{"compound": "Li2CaZnSb2", "space_group": "P-4m2", "method": "DSH", "calculated band gap [eV]": 1.3}
{"compound": "Cs2SrZn2Se4", "space_group": "C2/m", "method": "HSE12", "calculated band gap [eV]": 3.1}
{"compound": "BiAsTe2S", "space_group": "P2/m", "system": "at the lattice parameters of BiSbTe2S", "method": "HSE03", "calculated band gap [eV]": 0.6}
{"compound": "CsLaS2O8", "space_group": "P-3m1", "method": "HSE06", "calculated band gap [eV]": 6.9}
{"compound": "MgLaNO", "space_group": "P4/mmm", "method": "r2SCANh", "calculated band gap [eV]": 1.3}
{"compound": "BaMgZn2Ga2", "space_group": "P-3m1", "method": "optB88-vdW", "calculated band gap [eV]": 0.0}
{"compound": "PbTiO3", "space_group": "Imma", "method": "HSE06", "calculated band gap [eV]": 2.9}
{"compound": "Ag2TlBiI4Br2", "space_group": "P1", "system": "on the lattice of Na2TlBiI4Br2", "method": "HSE06", "calculated band gap [eV]": 3.0}
{"compound": "Mg2Cd4ZnTe7", "space_group": "R3m", "method": "r²SCAN", "calculated band gap [eV]": 1.4}
{"compound": "CaYPS", "space_group": "R3m", "method": "LDA (VWN)", "calculated band gap [eV]": 0.5}
{"compound": "In2GaAlP4", "space_group": "Cm", "system": "-1.2% biaxial strain in the (100) plane", "method": "M06", "calculated band gap [eV]": 2.3, "experimental value": "unstrained Al0.25Ga0.25In0.5P (alloy, F-43m): band gap = 2.25 eV (disordered alloy, at direct-indirect crossover composition)"}
{"compound": "La2NiZnSi2", "space_group": "Pmm2", "system": "at the lattice parameters of Y2NiZnSi2", "method": "r²SCAN", "calculated band gap [eV]": 0.0}
{"compound": "Cd2In2O5", "space_group": "R3m", "system": "at the lattice parameters of Zn2In2O5", "method": "HSE06", "calculated band gap [eV]": 1.9}
{"compound": "K2TlAsBr6", "space_group": "R3", "system": "at the lattice parameters of K2TlAsCl6", "method": "HSE06", "calculated band gap [eV]": 1.7}
{"compound": "SrScAlTeSe3", "space_group": "Aem2", "method": "HISS", "calculated band gap [eV]": 3.3}
{"compound": "Ta2O5", "space_group": "C2/m", "system": "pressurized to 12 GPa", "method": "HSE06", "calculated band gap [eV]": 3.7, "experimental value": "Ta2O5 (phase not stated) at ambient pressure: band gap = 4.2 eV (300 K)"}
{"compound": "ordered Mo2Si0.25Ge0.75", "space_group": "P422", "method": "r2SCAN+SOC", "calculated band gap [eV]": 0.0}
{"compound": "FeAuF6", "space_group": "R-3", "system": "-1.6% (10-10) biaxial strain", "method": "r²SCAN", "calculated band gap [eV]": 1.2}
{"compound": "Rb3K3Hg3Te2Se", "space_group": "Imm2", "method": "HSE06", "calculated band gap [eV]": 2.5}
{"compound": "ZnTe", "space_group": "P6_422", "method": "evGW0@PBEsol", "calculated band gap [eV]": 1.2, "experimental value": "ZnTe (phase not stated): band gap = 2.26 eV (300 K, direct; zincblende and wurtzite not distinguished)"}
{"compound": "HfSSe", "space_group": "P3m1", "system": "pressurized to 0.5 GPa", "method": "r2SCANh", "calculated band gap [eV]": 1.2}
{"compound": "ordered Sr0.75Ca0.25Te", "space_group": "Cmmm", "method": "r2SCAN+D3(BJ)", "calculated band gap [eV]": 2.0}
{"compound": "NaGaAs", "space_group": "C2/m", "method": "r²SCAN", "calculated band gap [eV]": 0.5}
{"compound": "Cu2ZnSiSe4", "space_group": "I-42m", "method": "MS2", "calculated band gap [eV]": 0.7, "experimental value": "Cu2ZnSiSe4 (wurtz-stannite, Pmn21): band gap = 2.15 eV (indirect, E perpendicular to c, extrapolated to 0 K)"}